Calculated properties

orthorhombic ZnAlPSe (No. 29); r2SCAN+rVV10; modulus of elasticity in shear 39 GPa; Young's modulus 99 GPa